DFT results

[r²SCAN+rVV10 with HSE06 band edges] Cmcm ScSi(010) on I-42d ZnSnAs2(110) (remark: this method failed a lab check: a barrier's change between two metals on one substrate): electron barrier = 0.159 eV, hole barrier = 0.484 eV
[r²SCAN+rVV10 with HSE06 band edges] film of cubic Cu(111) on orthorhombic BaB2Se6(001), lattice match 2 (remark: this method failed a lab check: a barrier's change between two metals on one substrate): electron barrier = 1.03 eV, hole barrier = 1.56 eV
[r²SCAN+rVV10 with HSE06 band edges] film of rhombohedral Pd20Te7(01-12) on orthorhombic FeSi2(110) (remark: this method failed a lab check: a barrier's change between two metals on one substrate): electron barrier = 1.16 eV, hole barrier = 0.461 eV
[r²SCAN+rVV10 with HSE06 band edges] film of hexagonal Mg(0001) on rhombohedral NaInS2(10-14) (remark: this method failed a lab check: a barrier's change between two metals on one substrate): electron barrier = 0.256 eV, hole barrier = 2.55 eV
[r²SCAN+rVV10 with HSE06 band edges] Nb(110) in contact with β-gallia-structured Al2O3(100): electron barrier = 2.00 eV
[r²SCAN+rVV10 with HSE06 band edges] film of trigonal ZrTe2(0001) on rhombohedral InSe(0001) (remark: this method failed a lab check: a barrier's change between two metals on one substrate): electron barrier = 0.529 eV, hole barrier = 0.595 eV
[r²SCAN+rVV10 with HSE06 band edges] film of cubic Al(110) on monoclinic SrAl4O7(001) (remark: this method failed a lab check: a barrier's change between two metals on one substrate): electron barrier = 1.61 eV, hole barrier = 3.99 eV
[r²SCAN+rVV10 with HSE06 band edges] film of monoclinic MoO2(10-1) on hexagonal BN(0001) (remark: this method failed a lab check: a barrier's change between two metals on one substrate): electron barrier = 3.58 eV, hole barrier = 1.94 eV
[r²SCAN+rVV10 with HSE06 band edges] film of hexagonal SrAg5(10-10) on orthorhombic InBr(010) (remark: this method failed a lab check: a barrier's change between two metals on one substrate): electron barrier = 0.0767 eV, hole barrier = 1.23 eV
[r²SCAN+rVV10 with HSE06 band edges] film of tetragonal Ti3Ge(110) on cubic GaSb(110) (remark: this method failed a lab check: a barrier's change between two metals on one substrate): electron barrier = 0.568 eV, hole barrier = 0.0467 eV
[r²SCAN+rVV10 with HSE06 band edges] P42/nmc Nb4O5(201) on P63/mmc InGaO3(10-10) (remark: this method failed a lab check: a barrier's change between two metals on one substrate): electron barrier = 0.113 eV, hole barrier = 3.18 eV
[r²SCAN+rVV10 with HSE06 band edges] I41/amd YSi2(001) on P63/mmc MoS2(0001) (remark: this method failed a lab check: a barrier's change between two metals on one substrate): electron barrier = 0.394 eV, hole barrier = 1.05 eV